Simulation summary

amorphous SiO2 with 4.1 OH per nm², reaction RuCpEt(CO)2 → Ru(C5H5)Et(CO)* + CO (RuCpEt(CO)2 = dicarbonyl(cyclopentadienyl)(ethyl)ruthenium), 1.45 nm² cell, gas at 10 Pa
functional: transition-state theory on optB88-vdW//r2SCAN+rVV10
remark: r2SCAN+rVV10 missed its lab check on sticking probabilities; one patch of a glass that a learned potential made; the slab has a lower form; with estimated vibrations
lg(k/s⁻¹) for the reaction starting from the adsorbed state, 250 °C: -7.4